[HSE06] N dangling bond (backed by two Si and one Al) with Se in place of the N near the interface of Si3N4 on the polar faces of Al0.25Ga0.75N, 1.1 Å into the amorphous Si3N4 from interface 1, the metal face, (0001), of Al0.25Ga0.75N against Si3N4 (remark: one site in one model; shallow levels aren't counted; a stable charge may be missing): thermodynamically stable charge state for all Fermi levels in the Al₀.₂₅Ga₀.₇₅N gap = 0.00 e